Computed values

Compound & Space group & Method & V/N [Å³ per atom] \\
\hline
NiCoMoS$_{4}$ & P$\bar{4}$m2, No. 115 & r2SCAN+rVV10 & 15.4 \\
AlTiSe$_{3}$ & Pnma, No. 62 & r2SCAN+rVV10 & 21.9 \\